Calculated properties

gaseous Pt(OH)2, name: dihydroxoplatinum by ωB97M-V without VV10//ωB97X-D3(BJ) (remark: not checked against measurements; a ground state's spin is unsure) => mean static electronic polarizability 7.14 Å³
gaseous Ga(NH2)3, name: triamidogallium by ωB97M-V without VV10//ωB97X-D3(BJ) (remark: not checked against measurements) => mean static electronic polarizability 8.25 Å³
gaseous BFBr, name: bromofluoroboron by ωB97M-V without VV10//ωB97X-D3(BJ) (remark: not checked against measurements) => mean static electronic polarizability 5.88 Å³
gaseous Ir(Me-amd)(C2H4), name: (N,N'-dimethylacetamidinato)(ethylene)iridium by ωB97M-V without VV10//ωB97X-D3(BJ) (remark: not checked against measurements) => mean static electronic polarizability 19.7 Å³
gaseous ZrBr3, name: zirconium tribromide by ωB97M-V without VV10//ωB97X-D3(BJ) (remark: not checked against measurements) => mean static electronic polarizability 16.1 Å³
gaseous Si(O)MeF, name: fluoro(methyl)oxosilicon by ωB97M-V without VV10//ωB97X-D3(BJ) (remark: not checked against measurements) => mean static electronic polarizability 5.88 Å³
gaseous W(CO)3(PH3), name: tricarbonyl(phosphine)tungsten by ωB97M-V without VV10//ωB97X-D3(BJ) (remark: not checked against measurements) => mean static electronic polarizability 18.7 Å³
gaseous IrCl(CO), name: carbonylchloroiridium by ωB97M-V without VV10//ωB97X-D3(BJ) (remark: not checked against measurements) => mean static electronic polarizability 10.2 Å³